Crystal & Case & Theory & Zero-point correction to the barrier height measured from the adsorbed reactants [eV] & Change in zero-point energy from the separated reactants to the transition state [eV] & ZPE(adsorbed pre-reaction complex) − ZPE(separated reactants) [eV] & ΔZPVE from isolated reactants to isolated products [eV] \\
\hline
α-cristobalite SiO2(101) with 4.9 single silanols per nm² & reaction O-H* + Ge(OEt)4 → O-Ge(OEt)3* + EtOH (first ligand exchange), 1.63 nm² cell & r2SCAN+rVV10 & -0.08 & -0.09 & 0.00 & 0.00 \\